When L12 Fe3Pt (space group Pm-3m) is calculated with DFT-HSE06 (remark: doubtful: the run may have ended in a false, metastable or unconverged electronic or spin state; without LO-TO splitting), the highest zone-center phonon is 242 cm-1.